a-Al2O3 (7.2 OH/nm²), F atom (in F5W; bonded to W) of the adsorbed product of the step O-H* + WF6 → O-WF5* + HF, areal coverage of 0.90 per square nanometer by r²SCAN+rVV10 (remark: one small patch, and a learned potential made the glass; the surface is metastable, as it has a lower form; the product may have lower forms) -> bond length d(F-W) 1.87 Å, Δz above the uppermost heavy atom of the adsorbate-free surface 2.4 Å